## HexSH adsorbed on Mo(110), with half a layer of O in threefold hollows (2×1), undissociated, 0.89 molecules/nm²
r²SCAN+rVV10 results
remark: at best metastable, as a reacted form is lower in r2SCAN+rVV10
shortest interfacial S-Mo bond, adsorbate S to substrate Mo: 2.43 Å
largest Δr(S–C) upon adsorption: 0.013 Å
largest Δr(S–H) upon adsorption: 0.011 Å

## MeSH adsorbed on bare β-Mo2N(001), undissociated, 0.69 molecules/nm²
RPBE results
remark: the surface is metastable, as it has a lower form; at best metastable, as a reacted form is lower in r2SCAN+rVV10
shortest interfacial S-Mo bond, adsorbate S to substrate Mo: 2.56 Å